First-principles data

beta-MoGe2 in I4/mmm, no. 139 was studied in TASK, where its average DOS within approximately ±0.2 eV of the Fermi level equals 0.122 states/eV per atom.

GaV3C in Cmcm, no. 63 (P = 6 GPa) was studied in optB88-vdW, where its average DOS within approximately ±0.2 eV of the Fermi level equals 0.607 states/eV per atom.

Within r²SCAN, AlPtYGe in Cmcm, no. 63 ((001)-plane biaxial strain: -4.5%) is found to have an average DOS within approximately ±0.2 eV of the Fermi level of 0.402 states/eV per atom.

Within LDA, Ti6O in P-31m, no. 162 is found to have an average DOS within approximately ±0.2 eV of the Fermi level of 0.794 states/eV per atom.

Within BLYP, CsCl-type RuV (P = 12 GPa) is found to have an average DOS within approximately ±0.2 eV of the Fermi level of 1.786 states/eV per atom and a ⟨v_F⟩ of 2.938 10⁵ m/s.

Ga4Ca2Na in Immm, no. 71 was studied in r²SCAN, where its average DOS within approximately ±0.2 eV of the Fermi level equals 0.363 states/eV per atom.

AlFe2Ti in P4/mmm, no. 123 was studied in WC, where its average DOS within approximately ±0.2 eV of the Fermi level equals 1.253 states/eV per atom, its ⟨v_F⟩ equals 1.918 10⁵ m/s, its spin polarization near E_F equals -18.02 % and its largest on-site spin moment equals 0.129 Bohr magnetons.

Within PBEsol, TaWCu2Rh2 in Imm2 is found to have an average DOS within approximately ±0.2 eV of the Fermi level of 0.943 states/eV per atom.

SnCuNa2Cl6 in R3, no. 146 (P = 2 GPa) was studied in PBEsol+SOC, where its average DOS within approximately ±0.2 eV of the Fermi level equals 0.206 states/eV per atom.

Re2Co2Pd2GaAl in P-4m2 was studied in AM05, where its average DOS within approximately ±0.2 eV of the Fermi level equals 0.981 states/eV per atom, its spin polarization near E_F equals 9.32 % and its largest on-site spin moment equals 0.886 Bohr magnetons.

Within mTASK, Ga2Pu in P6/mmm, no. 191 ((11-20)-plane biaxial strain: +1.5%) is found to have an average DOS within approximately ±0.2 eV of the Fermi level of 0.888 states/eV per atom, a ⟨v_F⟩ of 2.431 10⁵ m/s, a spin polarization near E_F of 62.15 % and a largest on-site spin moment of 5.649 Bohr magnetons.

Pt2La2SiGe3 in Amm2, no. 38 was studied in MS2, where its average DOS within approximately ±0.2 eV of the Fermi level equals 0.360 states/eV per atom.

PdTiGe in P-62m, no. 189 (uniaxial strain ∥ [0001]: +1.6%) was studied in HSE12s, where its average DOS within approximately ±0.2 eV of the Fermi level equals 0.253 states/eV per atom, its strain energy per atom equals 1.585 meV/atom and its applied uniaxial stress (σ > 0 for tension) equals 1.984 GPa.

L12 Ni3Ti was studied in PBEsol (remark: doubtful: the average over energy may be far from the value at the Fermi level itself, and can even change the other way), where its average DOS within approximately ±0.2 eV of the Fermi level equals 0.493 states/eV per atom.

Within r²SCAN, ZnCo3Ti2 in R-3m, no. 166 is found to have an average DOS within approximately ±0.2 eV of the Fermi level of 1.247 states/eV per atom, a G_Hill of 91.36 GPa, an E_VRH of 238.0 GPa, an elastic constant C11 of 340.5 GPa, an elastic constant C12 of 118.8 GPa and an elastic constant C13 of 139.0 GPa.

Within LAK, NbSrPSe2 in P4/mmm, no. 123 (remark: doubtful) is found to have an average DOS within approximately ±0.2 eV of the Fermi level of 0.378 states/eV per atom.